LDA (VWN) gives NbWSe2S2 (P-6m2) (2 + 2 superlattice) (remark: doubtful) an electronic DOS in a window of about ±0.4 eV centered on the Fermi energy of 0.415 states/eV per atom.
DFT-PBE gives Y2PtAuZn2 (P4mm) (1 + 1 superlattice) an electronic DOS in a window of about ±0.4 eV centered on the Fermi energy of 0.400 states/eV per atom.
DFT-PBE gives HfTiMo2CN3 (P3m1) (2 + 2 superlattice) (remark: doubtful) an electronic DOS in a window of about ±0.4 eV centered on the Fermi energy of 0.634 states/eV per atom.
DFT-PBE gives SrPd2AsP (I4mm) an electronic DOS in a window of about ±0.4 eV centered on the Fermi energy of 0.425 states/eV per atom.
LAK gives tetragonal HfBiZn (P4/mmm, tetragonal) (periodic 1/1 multilayer) an electronic DOS in a window of about ±0.4 eV centered on the Fermi energy of 0.549 states/eV per atom.
LDA (VWN) gives monoclinic AlVSe2S2 (Pm, monoclinic) (periodic 1/1 multilayer) an electronic DOS in a window of about ±0.4 eV centered on the Fermi energy of 0.483 states/eV per atom and a largest local magnetic moment (spin contribution) of 0.000 Bohr magnetons.
DFT (LDA) gives cubic CrFe (Pm-3m, cubic) (periodic 1/1 multilayer) an electronic DOS in a window of about ±0.4 eV centered on the Fermi energy of 1.593 states/eV per atom, a spin polarisation in the vicinity of the Fermi level of 55.10 % and a largest local magnetic moment (spin contribution) of 1.139 Bohr magnetons.
rev-vdW-DF2 predicts that monoclinic Zr2Ta2Si3Ge (Pm, monoclinic) has an electronic DOS in a window of about ±0.4 eV centered on the Fermi energy of 0.488 states/eV per atom.
DFT-PBEsol gives orthorhombic Ti2Cr2CN3 (Cmm2, orthorhombic) (periodic 2/2 multilayer) an electronic DOS in a window of about ±0.4 eV centered on the Fermi energy of 0.518 states/eV per atom, a spin polarisation in the vicinity of the Fermi level of 23.00 % and a largest local magnetic moment (spin contribution) of 2.049 Bohr magnetons.
optB88-vdW gives trigonal LaYCF (P3m1, trigonal) (periodic 3/3 multilayer) an electronic DOS in a window of about ±0.4 eV centered on the Fermi energy of 0.356 states/eV per atom.
DFT (LDA) gives hcp titanium an electronic DOS in a window of about ±0.4 eV centered on the Fermi energy of 1.319 states/eV per atom.
vdW-DF-cx gives InAuB2C2 (P-3m1) an electronic DOS in a window of about ±0.4 eV centered on the Fermi energy of 0.337 states/eV per atom.
DFT-PBEsol predicts that orthorhombic ZrSnSe4 (Cmmm, orthorhombic) has an electronic DOS in a window of about ±0.4 eV centered on the Fermi energy of 0.257 states/eV per atom.
DFT (LDA) gives trigonal Re2SSeTe2 (P3m1, trigonal) an electronic DOS in a window of about ±0.4 eV centered on the Fermi energy of 0.750 states/eV per atom.
DFT (r2SCAN) gives hexagonal Co2SSe (P-6m2, hexagonal) an electronic DOS in a window of about ±0.4 eV centered on the Fermi energy of 0.699 states/eV per atom.
DFT-PBEsol predicts that monoclinic WMoP2SbAs (Cm, monoclinic) (periodic 1/1 multilayer) has an electronic DOS in a window of about ±0.4 eV centered on the Fermi energy of 0.412 states/eV per atom.